Calculated properties

We ran r²SCAN on Cd$_2$Cr$_3$IrS$_8$ (space group C2/m) and found that its incompressibility is 70 GPa.
We ran r²SCAN on Sc$_4$AlN$_3$ (space group Pmmn) and found that its incompressibility is 150 GPa.
When Li$_6$CdZn$_5$V$_5$SbO$_{24}$ (space group P1) is calculated with GGA-PBEsol, the incompressibility is 61 GPa.
We ran r²SCAN on Zr6Pd16Si7 (space group Fm-3m) and found that its incompressibility is 188 GPa.
When ReGe2 (space group I4/mmm) is calculated with r²SCAN, the incompressibility is 186 GPa.
When CaY$_{14}$HfON$_{15}$ (space group P4/mmm) is calculated with r2SCAN+rVV10, the incompressibility is 173 GPa.
When ZnNiP$_2$S$_6$ (space group P2/m) is calculated with r2SCAN+rVV10, the incompressibility is 38 GPa.
We ran r²SCAN on Ru$_3$IrTe$_8$ (space group R-3) and found that its incompressibility is 121 GPa.
We ran r²SCAN on Zr3AlGe2Si3 (space group Cmcm) and found that its incompressibility is 123 GPa.
When Na7Fe9O18 (space group P-1) is calculated with r2SCAN+U+rVV10, the incompressibility is 93 GPa.
We ran r²SCAN on Hf$_2$As$_4$O$_{13}$ (space group P2$_1$) and found that its incompressibility is 29 GPa.
We ran r²SCAN on YCu$_4$O$_8$ (space group P-1) and found that its incompressibility is 79 GPa.